DFT results

With r2SCAN+rVV10, we obtain for an unsupported 5-cation-layer (111) slab cleaved from ferroelectric o-Hf0.5Zr0.5O2 (Pca21) (polar axis: c, cation order: alternating Hf/Zr planes, added O (as peroxide): 4 per face per 45 Å² cell) (remark: not checked against measurements) a vacuum level of the positively polarized surface relative to the negatively polarized surface of -1.13 eV and an ionisation energy change ΔIE from the bare film (bulk band-edge reference, two-face average) of 0.75 eV.

Calculations on an In atom (neighbours O at 2.12, 2.26 and 2.49 Å; H at 1.88 Å; nearest metal Ga at 2.87 Å; 1.88 Å from the defect) with the most spin in its sphere at an O vacancy with one H 2.7 Å away (charge 0; as H on metal; the missing O was bonded to 1 In, 1 Ga and 1 Zn; the metals nearest to the vacant site are In at 2.0 Å, Zn at 2.1 Å, Zn at 2.3 Å, Zn at 3.1 Å and In at 3.2 Å) in a-InGaZnO4 with r²SCAN (remark: not checked against measurements; a learned potential made the glass; the structure isn't a minimum in HSE06; it may ionize in a larger cell; this method's Ga and In couplings were 30 to 70% too small in two measured radicals; the isotropic part lacks core polarization; this form is never the stable one in HSE06) yield an isotropic hyperfine interaction with the indium-115 nucleus of 4629 MHz, a smallest-magnitude principal value of the ¹¹⁵In hyperfine tensor of 4565 MHz, an intermediate-magnitude principal value of the ¹¹⁵In hyperfine tensor of 4572 MHz and a ¹¹⁵In hyperfine interaction along the principal axis of strongest coupling of 4750 MHz.

Calculations on the gas-phase protolysis SiH2Cl2 + CH3CH2OH → SiH2ClOCH2CH3 + HCl with transition-state theory with Eckart tunneling on PW6B95-D3(BJ)//ωB97X-D3(BJ) (remark: the same calculation in ωB97M-V missed its lab check on rates; part of the path wasn't followed, so the barrier may be higher) yield a log₁₀ of the rate coefficient in cm³ molecule⁻¹ s⁻¹ at 100 °C in the high-pressure limit of -19.7, a log₁₀ of the rate coefficient in cm³ molecule⁻¹ s⁻¹ at 200 °C in the high-pressure limit of -18.7, a log₁₀ of the rate coefficient in cm³ molecule⁻¹ s⁻¹ at 300 °C in the high-pressure limit of -18.0 and a log₁₀ of the rate coefficient in cm³ molecule⁻¹ s⁻¹ at 400 °C in the high-pressure limit of -17.5.

With HISS, we obtain for vacant O site near the junction of HfSiO4 with the (001) surface of Si (7.1 Å into the amorphous HfSiO4 from interface 1, the upper (001) face of Si against HfSiO4, at a site bonded to 2 Hf + 1 Si, Fermi level at the VBM of Si, against O2 molecules) (remark: one site in one model; a nearby site is lower; a lower state of another sort isn't counted; not converged with the cell's size; a lower structure may be missing; not checked against measurements) a formation energy of the defect with charge q = +2 of 4.10 eV.

With DD-r2SCAN, we obtain for a nitrogen substitutional on oxygen in hexagonal La2O3 (total magnetic moment 1 μB for q = +2 and 0 μB for q = +1) (remark: one charge is never the lowest (negative U)) a (2+/+) level relative to the valence band maximum of 2.56 eV and a (2+/+) level's depth below the conduction band minimum of 3.48 eV.

Calculations on the band of the rock of CH3 bonded to N (mixed with the umbrella of CH3 bonded to Si; the highest in wavenumber of 3 such; one mode per cell) at the reacting site after the step SiMe3* → SiMe2* + Me* (earlier: SiMe3(NMe2) dissociates at its bond to NMe2) on bare Al(111) surface (slab model with a cell area of 1.1 nm²) with GGA-PBEsol (remark: not checked against measurements; the product may have lower forms) yield a surface-normal component of the infrared intensity per cell of 0.5 km/mol.

With optB88-vdW//rev-vdW-DF2, we obtain for SiF2I2 adsorbed on the NiSi (010) facet terminated by nickel and silicon (b axis shortest, c axis longest) (remark: the same calculation in rev-vdW-DF2 missed its lab check) a binding energy to the surface (negative if bound) of -0.67 eV and a reaction energy of formation from gaseous HF, SiH4, HI and H2 of -4.56 eV.

With r2SCAN ΔSCF, we obtain for an O atom (of a hydroxyl; neighbours Zn at 1.97 Å (which has 4 O), Zn at 2.00 Å (4 O), Zn at 2.05 Å (4 O); H at 1.017 Å; 1.02 Å from the defect) at two interstitial H from a split H2 (charge 0; as one H on metal and a hydroxyl; the metals nearest to either H are Zn at 1.6 Å, Zn at 2.3 Å, Zn at 2.4 Å, Zn at 2.4 Å and Zn at 2.6 Å) in amorphous In-Zn oxide (In:Zn = 1:3) (remark: a learned potential made the glass) a XPS chemical shift ΔE_b of the O 1s level relative to its mean in the defect-free film of 2.05 eV.

With r²SCAN, we obtain for Bi on Ge's site next to Si on Ge's site in diamond-cubic Ge in Fd-3m (at the measured lattice, charge +1, C3v symmetry, local vibrational mode: the highest of 2, 2-fold degenerate) a harmonic frequency ω of 393 1/cm, a vibrational wavenumber in the harmonic approximation using a cell with 64 sites and a single k point of 400 1/cm and a harmonic wavenumber for ²⁸Si → ³⁰Si isotopic substitution at the Si atom of the defect of 382 1/cm.

With PBEsol on HSE06 geometries, we obtain for the complex formed by a gallium substitutional on aluminum and a magnesium substitutional on aluminum in theta-Al2O3 (charge +1, spin 1, on the Al site with 4 O at a mean 1.77 Å and the Al site with 6 O at a mean 1.93 Å, about C1 symmetry, nucleus: O with 3 Al at 1.77 to 1.87 Å, 2.63 Å from the atom with the most spin) a ¹⁷O A_iso of -3.46 MHz, an electron–nuclear dipolar coupling constant T for ¹⁷O (A∥ = A_iso + 2T) of -6.08 MHz, an eQV_zz/h at the ¹⁷O nucleus of 2.90 MHz and a Voronoi spin population of the atom of 0.076 electrons.

Calculations on a C atom (bonded to 3 H and N; C-N 1.45 Å; one of 7 alike) of intact adsorbed Zr(NMe2)4 on bare (-111) surface of monoclinic ZrO2 (surface concentration Γ = 0.75 nm⁻²) with PBEsol ΔSCF on r2SCAN+rVV10 geometries (remark: its lab check passed, but had no case like this; at best metastable, as a reacted form is lower) yield a C 1s binding energy (referenced to the vacuum level of the adsorbate-free surface, calibrated to one measured line) of 290.49 eV.

Calculations on the gas-phase reaction Al(CH3)3 + CH3SH → Al(CH3S)(CH3)2 + CH4 with ωB97M-V//ωB97X-D3(BJ) yield a reaction enthalpy ΔH_r (298 K) of -111.4 kJ mol⁻¹, a molar Gibbs energy change on reaction at 100 °C and a pressure of 1 bar of -102.9 kJ mol⁻¹, a molar Gibbs energy change on reaction at 200 °C and a pressure of 1 bar of -100.3 kJ mol⁻¹, a molar Gibbs energy change on reaction at 300 °C and a pressure of 1 bar of -97.6 kJ mol⁻¹ and a molar Gibbs energy change on reaction at 400 °C and a pressure of 1 bar of -94.8 kJ mol⁻¹.

Calculations on an O atom (bonded to 2 In and 1 Ga; 3.01 Å from the defect) at an O vacancy (charge 0; the missing O was bonded to 3 In and 1 Ga; nearest metals Ga at 1.6 Å, In at 2.0 Å, In at 2.6 Å, In at 2.6 Å and In at 3.6 Å) in amorphous In-Ga-Zn oxide (In:Ga:Zn = 3:2:1) with r²SCAN (remark: such values missed their lab check; a learned potential made the glass) yield a ¹⁷O quadrupole coupling C_Q (eQV_zz/h) of 6.04 MHz and a quadrupole asymmetry parameter η of 0.37.

With r2SCAN with half a core hole, we obtain for an O atom (neighbours Ga at 1.91 Å (which has 5 O), Zn at 1.96 Å (4 O), Zn at 1.97 Å (4 O), Zn at 2.29 Å (4 O)) in a-GaZnO (Ga:Zn = 1:1) (quenched structure 3, no defects, broadening of 1 eV, energy axis shifted so the ZnO peak matches experiment) (remark: not checked against measurements; a learned potential made the glass) a X-ray absorption cross section at the single peak of the oxygen K edge of 1.45 Mb.

With ωB97M-V/SMD//B3LYP-D4, we obtain for the aqueous cleavage of the Si-O bond of Si(CH2CH2CF3)(CH3)2-OSiH3 (a cluster model of a silylated oxide or low-k film) by water (3 further explicit waters, in pure water, associative path) (remark: this method missed its lab check) a free energy of the pre-reaction complex with respect to the isolated reactants at 25 °C of 24.4 kJ mol⁻¹, an activation free energy from the separated reactants to the first transition state (Si–O bond formation) at 25 °C of 146.1 kJ mol⁻¹, a Gibbs free energy of the intermediate (adduct) relative to the separated reactants at 25 °C of 136.3 kJ mol⁻¹, a free-energy change from the separated reactants to the second transition state (Si–O bond scission accompanied by hydrogen transfer) at 25 °C of 145.7 kJ mol⁻¹ and a ΔG_PC relative to isolated reactants (T = 25 °C) of 31.0 kJ mol⁻¹.

With r²SCAN, we obtain for an O atom (bonded to 4 In; 3.11 Å from the defect) at an O vacancy with one H 2.8 Å away (charge -1; as H on metal; the missing O was bonded to 2 In, 1 Ga and 1 Zn; the metals nearest to the vacant site are In at 1.5 Å, In at 2.1 Å, Zn at 2.2 Å, Ga at 2.2 Å and Ga at 3.4 Å) in a-In–Ga–Zn–O with cation ratio In:Ga:Zn = 3:1:2 (remark: not checked against measurements; a learned potential made the glass; metals trap two of the electrons, and in HSE06 such forms are almost never as stable as charge +1; without the cell's charged background, about 0.2 eV higher per unit of positive charge; with the core hole its sign may differ) an initial-state O 1s binding energy relative to the average for oxygen in the defect-free film of 0.16 eV and an initial-state ΔBE(O 1s) vs. the same atom without the defect of -0.18 eV.

With rev-vdW-DF2, we obtain for the band of the bend of OH bonded to Si (5 modes per cell) at the reacting site after the step O-H* + MoO2Cl2 → O-MoO2Cl* + HCl on 4H-SiC(0001), with one OH on each top Si atom (1.0 nm² cell) (remark: not checked against measurements; an idealized termination; the product may have lower forms) a surface-normal component of the infrared intensity per cell of 59 km/mol.

With harmonic transition-state theory on rev-vdW-DF2, we obtain for CH3C(CH2)OH* dissociation to CH3C(CH)OH* + H* on the RuAl(110) surface exposing both Al and Ru (remark: this method missed its lab check on barriers) a log10 of the forward rate constant in s⁻¹ at 200 °C of 12.3, a log10 of the forward rate constant in s⁻¹ at 300 °C of 12.5, a log10 of the forward rate constant in s⁻¹ at 400 °C of 12.6, a log10 of the backward rate constant in site⁻¹ s⁻¹ at 300 °C and unit coverages of 8.0 and a log10 of the reactive uptake coefficient per gas-surface collision at T = 300 °C of 0.0.

Calculations on a Ga atom (bonded to 4 O at 1.80 to 2.03 Å; 2.8 Å from the defect's centre; 3.5 Å into the amorphous InGaZnO4 from the interface) at an O vacancy with 2 N in place of 2 O beside it (charge +5; spin moment 1 μB; 1.4 Å into the amorphous InGaZnO4 from the interface) in a stack of amorphous SiO2 on amorphous InGaZnO4 with HSE (remark: one small model of the interface; includes a wider rearrangement of the stack; an unsure alignment; atoms move off their sites; the defect has rebonded away from its first site) yield a Ga IAO charge (ground state) of 1.11 e.

Calculations on the aqueous conversion of [Cd(C2O4)(OH)(H2O)2]⁻ (distorted trigonal bipyramidal, singlet, ligand bound by 2 carboxyl O) to [Cd(C2O4)(OH)(H2O)]⁻ (tetrahedral, singlet, ligand bound by 2 carboxyl O) (balanced by liquid water; ligand, in any protonation state: oxalate) with LC-ωPBE-D3(BJ)/SMD//B3LYP-D4 with no outer waters (remark: not checked against measurements) yield a ΔG⦵ at 25 °C of -1.6 kJ mol⁻¹.

With transition-state theory on r2SCAN+rVV10 with PBEsol's prefactor, we obtain for a lone Sn ad-atom on Zr(0001) (remark: this method missed its lab check on barriers; the slab's magnetism may be an artefact; only a scale, as the barrier is under 3 kT) a hopping rate per path in the easiest direction at 250 °C of 9e+10 s⁻¹ and a hopping rate per path in the easiest direction at 400 °C of 1.7e+11 s⁻¹.

Calculations on a cobalt substitutional on titanium in tetragonal SrTiO3 (charge +1, spin 1, about C1 symmetry, nucleus: Ti with 6 O at 1.84 to 2.11 Å, 3.96 Å from the atom with the most spin) with HSE (remark: not checked against measurements; a lower, rearranged state exists; some of the distortion may be the host's own) yield a C_Q(⁴⁷Ti) of 16.6 MHz and a η of 0.15.

With harmonic transition-state theory on r2SCAN+rVV10//rev-vdW-DF2, we obtain for the reaction Ta((CH3)3CN)(N(CH3)2)3(NH3)* → Ta((CH3)3CN)(N(CH3)2)2(NH3)* + N(CH3)2* on N-terminated ε-TaN(10-11) (remark: the same calculation in rev-vdW-DF2 missed its lab check on barriers) a log10 of the backward rate constant in site⁻¹ s⁻¹ at 300 °C and unit coverages of -8.6.

With HSE06 on r2SCAN geometries, we obtain for an O atom (bonded to 3 Ga; 3.60 Å from the defect) at an O vacancy holding one H (charge +1; as H on metal; the missing O was bonded to 2 Ga and 1 Zn; nearest metals Ga at 1.8 Å, Ga at 2.2 Å, Zn at 2.4 Å, Ga at 2.9 Å and Ga at 3.1 Å) in a-GaZnO (Ga:Zn = 5:1) (remark: such values missed their lab check; a learned potential made the glass) a ¹⁷O quadrupole coupling C_Q (eQV_zz/h) of 5.95 MHz.